Computed values

1. hexagonal Ag2Al (space group P-62m), neutral Ag-on-Al antisite (Ag_Al) (site 2 of 2), 27-atom supercell: DFT (PBEsol) (remark: doubtful) density of states within about 0.4 eV of the Fermi level 0.197 states/eV per atom
2. tetragonal Y2CoPtC (space group P4/mmm), Ni at the Co position (Ni_Co), 1 out of 6: DFT (PBEsol) density of states within about 0.4 eV of the Fermi level 0.485 states/eV per atom
3. tetragonal MgZr4Zn (space group P4/mmm): OFR2 density of states within about 0.4 eV of the Fermi level 0.962 states/eV per atom
4. monoclinic Mg5Pd6Sn (space group P2/m), Au at the Pd position (Au_Pd) (next to 7 Mg, 6 Pd and 1 Sn), 1 out of 12: DFT (PBEsol) density of states within about 0.4 eV of the Fermi level 0.372 states/eV per atom
5. LaCoIr (space group Imma): PBEsol+SOC density of states within about 0.4 eV of the Fermi level 1.253 states/eV per atom
6. orthorhombic SrCu2O3 (space group Pmmn), Ba at the Sr position (Ba_Sr), 1 out of 8: r2SCAN meta-GGA density of states within about 0.4 eV of the Fermi level 0.296 states/eV per atom
7. trigonal YNiSn (space group P31m): r2SCAN meta-GGA density of states within about 0.4 eV of the Fermi level 0.415 states/eV per atom
8. tetragonal Ni5AlS2 (space group I4/mmm): rev-vdW-DF2 density of states within about 0.4 eV of the Fermi level 0.582 states/eV per atom